Simulation summary

Calculations on K5RbBr6 [C2/m] with DFT-r2SCAN yield an average electron effective mass of 0.38 mₑ.

Calculations on SnSiO4 [C2/c] with DFT-PBEsol yield an atomic volume of 18.0 Å³/atom.

With DFT-r2SCAN, we obtain for ScYN2 [P-4m2] a computed bandgap energy of 2.17 eV.

With DFT-PBEsol, we obtain for Zn4S3Se [P3m1] (under 1.5 GPa pressure) a volume strain ε_V of -1.910 %.

Calculations on brizziite (NaSbO3) (+2.4% biaxial (0001) strain at constant perpendicular cell length) with HSE06@PBE yield a computed direct gap E_g,dir of 3.993 eV. As measured, unstrained NaSbO3 (ilmenite, R-3) has a band gap of 3.6 eV.

Calculations on Zr2Hf2N3 [R3m] with PET-OMat-S (machine-learned potential) yield an atomic volume of 13.6 Å³/atom.

With DFT-PBEsol, we obtain for SrH2 [Fm-3m] an ε(0) of 9.3.

With DFT-PBE, we obtain for Ga3Y [Pm-3m] a Poisson's ratio (Hill) of 0.263, a longitudinal sound speed in the polycrystalline material of 4.299 km/s, a shear sound speed (polycrystalline) of 2.438 km/s and a Debye characteristic temperature from elastic data of 299.3 K.